Formula; Symmetry; Case; Method; Remark; Calculated VBM–CBM gap [eV]
AuCuGaAl; #216; -; HSEsol+SOC; -; 0.00
CoNi4; I4/m; -; HSE12; -; 0.00
Nb6AlIn; Pm-3; -; HSE06 hybrid DFT; -; 0.00
UFe4Si4; #87; +3.6% biaxial strain parallel to (001); DFT (PBEsol); not the ground state; 0.00
C14H16Ag2N6O8; #2; at 4 GPa; evGW@r2SCAN; -; 5.45
V3Zn2; #139; +1.5% strain along [110], no Poisson relaxation; r2SCAN meta-GGA; -; 0.00
RbMg4P3; R-3m; -; HSE06 hybrid DFT; -; 1.91
Sb8S9; #166; -; r2SCAN+D3(BJ); -; 0.00
TiIrCuAl5; #156; +1% biaxial strain parallel to (0001); PBEsol+DMFT; -; 0.00
Al3NAs2; #156; -; r2SCAN meta-GGA; -; 0.00
orthorhombic MoF6; -; +1.5% strain along [001], no Poisson relaxation; M05-2X; -; 9.65
VFeGaC; #164; -; HISS; -; 0.00
C5FeO5; #15; (001) biaxial strain, ε∥ = +2%, ε⊥ = 0; HSE06+D3; -; 4.92
CuTi4Al5; #123; sheared by +2.25% between the [001] and [110] axes; HSE06 hybrid DFT; -; 0.00
Ru3Co5; #65; -; DFT-LDA; -; 0.00
CaLaPd2Pb2; #164; -; HSE06 hybrid DFT; -; 0.00